{"formula": "CrIr(11-20) surface", "sg": "#187", "case": "12.0 Å slab", "xc": "HSE06", "remark": "doubtful: it includes the strain energy of another functional's geometry", "γ_surf [J/m^2]": 3.1}
{"formula": "chalcopyrite GaAlAs2(110) surface", "case": "14.0 Å slab", "xc": "PET-OMat-S+D3(BJ) (machine-learned potential)", "γ_surf [J/m^2]": 0.9}
{"formula": "SrCoGe2(11-20) surface", "sg": "#166", "case": "8.0 Å slab", "xc": "PBEsol", "γ_surf [J/m^2]": 1.0}
{"formula": "Nb2Te(001) surface", "sg": "#12", "case": "9.5 Å slab", "xc": "PBEsol", "γ_surf [J/m^2]": 0.5}
{"formula": "ZrCd(110) surface", "sg": "#129", "case": "6.5 Å slab", "xc": "r2SCAN", "γ_surf [J/m^2]": 1.5}
{"formula": "W5Mo(101) surface", "sg": "#123", "case": "12.0 Å slab", "xc": "MACE-MPA-0 (machine-learned potential)", "γ_surf [J/m^2]": 3.7}
{"formula": "Nb2Pt3(001) surface", "sg": "#71", "case": "14.2 Å slab", "xc": "r2SCAN+SOC", "remark": "doubtful: it includes the strain energy of another functional's geometry", "γ_surf [J/m^2]": 2.6}
{"formula": "ZrPd2Cu", "sg": "Pmmn", "case": "(100) surface, 6.8 Å film", "xc": "rev-vdW-DF2", "remark": "doubtful: it includes the strain energy of another functional's geometry", "γ_surf [J/m^2]": 1.8}
{"formula": "Ti3Cu2O(001) surface", "sg": "#213", "case": "8.3 Å slab", "xc": "BEEF-vdW", "remark": "doubtful: it includes the strain energy of another functional's geometry", "γ_surf [J/m^2]": 2.0}
{"formula": "HfPo(11-20) surface", "sg": "#194", "case": "3.7 Å slab", "xc": "HSE06", "remark": "doubtful: it includes the strain energy of another functional's geometry", "γ_surf [J/m^2]": 0.7}
{"formula": "LaPt2Zn2(100) surface", "sg": "#139", "case": "4.0 Å slab", "xc": "HISS", "remark": "doubtful: it includes the strain energy of another functional's geometry", "γ_surf [J/m^2]": 1.2}
{"formula": "Ga5PSb4(010) surface", "sg": "#44", "case": "10.6 Å slab", "xc": "PET-OMat-S+D3(BJ) (machine-learned potential)", "γ_surf [J/m^2]": 0.7}
{"formula": "Sr2Pd3(110) surface", "sg": "#64", "case": "9.7 Å slab", "xc": "r2SCAN", "γ_surf [J/m^2]": 1.0}
{"formula": "Sc5Ru4In(101) surface", "sg": "#123", "case": "9.4 Å slab", "xc": "PBEsol", "γ_surf [J/m^2]": 2.2}
{"formula": "W2MoCo3(110) surface", "sg": "#25", "case": "6.4 Å slab", "xc": "SOGGA", "remark": "doubtful: it includes the strain energy of another functional's geometry", "γ_surf [J/m^2]": 3.0}
{"formula": "MgY2Ag(110) surface", "sg": "#123", "case": "10.4 Å slab", "xc": "r2SCAN", "γ_surf [J/m^2]": 1.1}
{"formula": "Sc4Ge2O(100) surface", "sg": "#139", "case": "4.1 Å slab", "xc": "HSE06", "remark": "doubtful: it includes the strain energy of another functional's geometry", "γ_surf [J/m^2]": 1.3}
{"formula": "Mg2CdZnSe4", "sg": "I-42m", "case": "(100) surface, 8.9 Å film", "xc": "WC", "remark": "doubtful: it includes the strain energy of another functional's geometry", "γ_surf [J/m^2]": 1.1}
{"formula": "AuGaS2", "sg": "Cc", "case": "(010) surface, 8.4 Å film", "xc": "HSE06", "γ_surf [J/m^2]": 0.3}
{"formula": "WGeAs(010) surface", "sg": "#12", "case": "4.9 Å slab", "xc": "PBEsol", "γ_surf [J/m^2]": 1.8}
{"formula": "LaSeCl", "sg": "Pnma", "case": "(100) surface, 18.8 Å film", "xc": "LDA", "remark": "doubtful: it includes the strain energy of another functional's geometry", "γ_surf [J/m^2]": 0.9}
{"formula": "Mg2PtSn(110) surface", "sg": "#123", "case": "8.9 Å slab", "xc": "r2SCAN", "γ_surf [J/m^2]": 0.9}
{"formula": "Ca2ZnGa6", "sg": "C2/m", "case": "(110) surface, 20.1 Å film", "xc": "r2SCAN+D3(BJ)", "remark": "doubtful: it includes the strain energy of another functional's geometry", "γ_surf [J/m^2]": 1.0}
{"formula": "Au5Cu2(001) surface", "sg": "#15", "case": "10.9 Å slab", "xc": "r2SCAN+SOC", "remark": "doubtful: it includes the strain energy of another functional's geometry", "γ_surf [J/m^2]": 1.1}
{"formula": "Ti2NbGe2(100) surface", "sg": "#127", "case": "10.2 Å slab", "xc": "HSEsol", "remark": "doubtful: it includes the strain energy of another functional's geometry", "γ_surf [J/m^2]": 2.7}
{"formula": "Nb5Al(010) surface", "sg": "#65", "case": "6.8 Å slab", "xc": "LDA", "remark": "doubtful: it includes the strain energy of another functional's geometry", "γ_surf [J/m^2]": 3.0}
{"formula": "Ca5LaN4(100) surface", "sg": "#12", "case": "15.2 Å slab", "xc": "LDA", "γ_surf [J/m^2]": 0.7}
{"formula": "LaYBi2(11-20) surface", "sg": "#166", "case": "11.3 Å slab", "xc": "LDA", "remark": "doubtful: it includes the strain energy of another functional's geometry", "γ_surf [J/m^2]": 1.1}
{"formula": "Ta5W4(110) surface", "sg": "#139", "case": "6.8 Å slab", "xc": "HSE06", "remark": "doubtful: it includes the strain energy of another functional's geometry", "γ_surf [J/m^2]": 3.1}
{"formula": "PtSeTe", "sg": "P21/m", "case": "(001) surface, 13.6 Å film", "xc": "r2SCAN", "remark": "doubtful: it includes the strain energy of another functional's geometry", "γ_surf [J/m^2]": 0.7}
{"formula": "hcp ruthenium(10-11) surface", "sg": "#194", "case": "10.2 Å slab", "xc": "MS-B86bl", "remark": "doubtful: it includes the strain energy of another functional's geometry", "γ_surf [J/m^2]": 3.3}
{"formula": "Mn5Fe2Ni3(110) surface", "sg": "#123", "case": "8.0 Å slab", "xc": "r2SCAN", "γ_surf [J/m^2]": 2.0}